First-principles data

At the r2SCAN + Boltzmann transport with a constant mean free path level, LaPtAl (space group Pnma) (r2SCAN structure, axes b < a < c) (remark: not checked against measurements) shows a transverse orbital magnetoresistance Δρ/ρ (averaged over three axes, with field times mean free path at 100 T nm) of 3.6 %, a transverse orbital magnetoresistance Δρ/ρ (averaged over three axes, with field times mean free path at 1000 T nm) of 89 %, a longitudinal orbital magnetoresistance Δρ/ρ (averaged over three axes, with field times mean free path at 100 T nm) of 1.8 % and a longitudinal orbital magnetoresistance Δρ/ρ (averaged over three axes, with field times mean free path at 1000 T nm) of 31 %.

At the HSE06 + Boltzmann transport with a constant mean free path level, BaZn₅ (space group No. 63) (r2SCAN-relaxed structure, c < b < a) (remark: not checked against measurements) shows a transverse orbital magnetoresistance Δρ/ρ (averaged over three axes, with field times mean free path at 100 T nm) of 3.8 %, a transverse orbital magnetoresistance Δρ/ρ (averaged over three axes, with field times mean free path at 1000 T nm) of 76 %, a longitudinal orbital magnetoresistance Δρ/ρ (averaged over three axes, with field times mean free path at 100 T nm) of 1.4 % and a longitudinal orbital magnetoresistance Δρ/ρ (averaged over three axes, with field times mean free path at 1000 T nm) of 23 %.

At the PBEsol + Boltzmann transport with a constant mean free path level, BaPdSi3 (space group I4mm) (r2SCAN structure) (remark: not checked against measurements) shows a transverse orbital magnetoresistance Δρ/ρ (averaged over three axes, with field times mean free path at 100 T nm) of 1.3 %, a transverse orbital magnetoresistance Δρ/ρ (averaged over three axes, with field times mean free path at 1000 T nm) of 37 %, a longitudinal orbital magnetoresistance Δρ/ρ (averaged over three axes, with field times mean free path at 100 T nm) of 0.67 % and a longitudinal orbital magnetoresistance Δρ/ρ (averaged over three axes, with field times mean free path at 1000 T nm) of 15 %.

At the r2SCAN + Boltzmann transport with a constant mean free path level, Pt3Al (space group Pm-3m) (r2SCAN structure) (remark: not checked against measurements; the lattice has imaginary phonons at 295 K in one or more functionals) shows a transverse orbital magnetoresistance Δρ/ρ (averaged over three axes, with field times mean free path at 100 T nm) of 0.65 %, a transverse orbital magnetoresistance Δρ/ρ (averaged over three axes, with field times mean free path at 1000 T nm) of 30 %, a longitudinal orbital magnetoresistance Δρ/ρ (averaged over three axes, with field times mean free path at 100 T nm) of 0.46 % and a longitudinal orbital magnetoresistance Δρ/ρ (averaged over three axes, with field times mean free path at 1000 T nm) of 21 %.

At the LAK + Boltzmann transport with a constant mean free path level, CaNiGa₂ (space group No. 63) (r²SCAN geometry, a < c < b setting) (remark: not checked against measurements) shows a transverse orbital magnetoresistance Δρ/ρ (averaged over three axes, with field times mean free path at 100 T nm) of 1.9 %, a transverse orbital magnetoresistance Δρ/ρ (averaged over three axes, with field times mean free path at 1000 T nm) of 41 %, a longitudinal orbital magnetoresistance Δρ/ρ (averaged over three axes, with field times mean free path at 100 T nm) of 0.47 % and a longitudinal orbital magnetoresistance Δρ/ρ (averaged over three axes, with field times mean free path at 1000 T nm) of 12 %.

According to r2SCAN + Boltzmann transport with a constant mean free path, LaIrAs (space group No. 109) (geometry optimized at the r²SCAN level) (remark: not checked against measurements) has a transverse orbital magnetoresistance Δρ/ρ (averaged over three axes, with field times mean free path at 100 T nm) of 1.7 %, a transverse orbital magnetoresistance Δρ/ρ (averaged over three axes, with field times mean free path at 1000 T nm) of 46 %, a longitudinal orbital magnetoresistance Δρ/ρ (averaged over three axes, with field times mean free path at 100 T nm) of 0.48 % and a longitudinal orbital magnetoresistance Δρ/ρ (averaged over three axes, with field times mean free path at 1000 T nm) of 9.7 %.

According to PBEsol + Boltzmann transport with a constant mean free path, Ba3CrN3 (space group P63/m) (r2SCAN structure) (remark: not checked against measurements; the structure isn't fully relaxed) has a transverse orbital magnetoresistance Δρ/ρ (averaged over three axes, with field times mean free path at 100 T nm) of 0.66 %, a transverse orbital magnetoresistance Δρ/ρ (averaged over three axes, with field times mean free path at 1000 T nm) of 48 %, a longitudinal orbital magnetoresistance Δρ/ρ (averaged over three axes, with field times mean free path at 100 T nm) of 0.42 % and a longitudinal orbital magnetoresistance Δρ/ρ (averaged over three axes, with field times mean free path at 1000 T nm) of 25 %.

According to r2SCAN+SOC + Boltzmann transport with a constant mean free path, La₃B₂N₄ (space group No. 71) (crystal structure from r²SCAN, cell edges a, b, c in order of increasing length) (remark: not checked against measurements) has a transverse orbital magnetoresistance Δρ/ρ (averaged over three axes, with field times mean free path at 100 T nm) of 0.36 %, a transverse orbital magnetoresistance Δρ/ρ (averaged over three axes, with field times mean free path at 1000 T nm) of 15 %, a longitudinal orbital magnetoresistance Δρ/ρ (averaged over three axes, with field times mean free path at 100 T nm) of 0.089 % and a longitudinal orbital magnetoresistance Δρ/ρ (averaged over three axes, with field times mean free path at 1000 T nm) of 5.1 %.

According to LAK + Boltzmann transport with a constant mean free path, L12 Pt3Sn (space group Pm-3m) (r2SCAN structure) (remark: not checked against measurements; the lattice has imaginary phonons at 295 K in one or more functionals) has a transverse orbital magnetoresistance Δρ/ρ (averaged over three axes, with field times mean free path at 100 T nm) of 0.87 %, a transverse orbital magnetoresistance Δρ/ρ (averaged over three axes, with field times mean free path at 1000 T nm) of 42 %, a longitudinal orbital magnetoresistance Δρ/ρ (averaged over three axes, with field times mean free path at 100 T nm) of 0.089 % and a longitudinal orbital magnetoresistance Δρ/ρ (averaged over three axes, with field times mean free path at 1000 T nm) of 1.4 %.

According to PBEsol + Boltzmann transport with a constant mean free path, LiPt₃B (space group No. 189) (geometry optimized at the r²SCAN level) (remark: not checked against measurements) has a transverse orbital magnetoresistance Δρ/ρ (averaged over three axes, with field times mean free path at 100 T nm) of 2.5 %, a transverse orbital magnetoresistance Δρ/ρ (averaged over three axes, with field times mean free path at 1000 T nm) of 67 %, a longitudinal orbital magnetoresistance Δρ/ρ (averaged over three axes, with field times mean free path at 100 T nm) of 1.2 % and a longitudinal orbital magnetoresistance Δρ/ρ (averaged over three axes, with field times mean free path at 1000 T nm) of 27 %.

At the HSE06 + Boltzmann transport with a constant mean free path level, Lu₃Ge₄ (space group No. 63) (crystal structure from r²SCAN, cell edges a, b, c in order of increasing length) (remark: not checked against measurements) shows a transverse orbital magnetoresistance Δρ/ρ (averaged over three axes, with field times mean free path at 100 T nm) of 1.8 %, a transverse orbital magnetoresistance Δρ/ρ (averaged over three axes, with field times mean free path at 1000 T nm) of 40 %, a longitudinal orbital magnetoresistance Δρ/ρ (averaged over three axes, with field times mean free path at 100 T nm) of 0.75 % and a longitudinal orbital magnetoresistance Δρ/ρ (averaged over three axes, with field times mean free path at 1000 T nm) of 11 %.

According to PBEsol + Boltzmann transport with a constant mean free path, Rb (space group Im-3m) (r2SCAN structure) (remark: not checked against measurements) has a transverse orbital magnetoresistance Δρ/ρ (averaged over three axes, with field times mean free path at 100 T nm) of 0.001 %, a transverse orbital magnetoresistance Δρ/ρ (averaged over three axes, with field times mean free path at 1000 T nm) of 0.051 %, a longitudinal orbital magnetoresistance Δρ/ρ (averaged over three axes, with field times mean free path at 100 T nm) of 0.001 % and a longitudinal orbital magnetoresistance Δρ/ρ (averaged over three axes, with field times mean free path at 1000 T nm) of 0.035 %.

At the r2SCAN+SOC + Boltzmann transport with a constant mean free path level, LaPd2Sb2 (space group P4/nmm) (r2SCAN structure) (remark: not checked against measurements) shows a transverse orbital magnetoresistance Δρ/ρ (averaged over three axes, with field times mean free path at 100 T nm) of 4.1 %, a transverse orbital magnetoresistance Δρ/ρ (averaged over three axes, with field times mean free path at 1000 T nm) of 92 %, a longitudinal orbital magnetoresistance Δρ/ρ (averaged over three axes, with field times mean free path at 100 T nm) of 1.4 % and a longitudinal orbital magnetoresistance Δρ/ρ (averaged over three axes, with field times mean free path at 1000 T nm) of 18 %.

According to r2SCAN+SOC + Boltzmann transport with a constant mean free path, Zr₃Au₂Al (space group No. 227) (geometry optimized at the r²SCAN level) (remark: not checked against measurements) has a transverse orbital magnetoresistance Δρ/ρ (averaged over three axes, with field times mean free path at 100 T nm) of 5.9 %, a transverse orbital magnetoresistance Δρ/ρ (averaged over three axes, with field times mean free path at 1000 T nm) of 110 %, a longitudinal orbital magnetoresistance Δρ/ρ (averaged over three axes, with field times mean free path at 100 T nm) of 3.7 % and a longitudinal orbital magnetoresistance Δρ/ρ (averaged over three axes, with field times mean free path at 1000 T nm) of 49 %.

According to HSE06 + Boltzmann transport with a constant mean free path, Mo₂OsB₂ (space group No. 58) (after r2SCAN structural relaxation, unit cell with c < a < b) (remark: not checked against measurements) has a transverse orbital magnetoresistance Δρ/ρ (averaged over three axes, with field times mean free path at 100 T nm) of 3.8 %, a transverse orbital magnetoresistance Δρ/ρ (averaged over three axes, with field times mean free path at 1000 T nm) of 69 %, a longitudinal orbital magnetoresistance Δρ/ρ (averaged over three axes, with field times mean free path at 100 T nm) of 2.2 % and a longitudinal orbital magnetoresistance Δρ/ρ (averaged over three axes, with field times mean free path at 1000 T nm) of 30 %.

According to PBEsol + Boltzmann transport with a constant mean free path, CaPtAl (space group No. 62) (r²SCAN meta-GGA geometry, axes labelled c, a, b from longest to shortest) (remark: not checked against measurements) has a transverse orbital magnetoresistance Δρ/ρ (averaged over three axes, with field times mean free path at 100 T nm) of 3.1 %, a transverse orbital magnetoresistance Δρ/ρ (averaged over three axes, with field times mean free path at 1000 T nm) of 72 %, a longitudinal orbital magnetoresistance Δρ/ρ (averaged over three axes, with field times mean free path at 100 T nm) of 1.7 % and a longitudinal orbital magnetoresistance Δρ/ρ (averaged over three axes, with field times mean free path at 1000 T nm) of 31 %.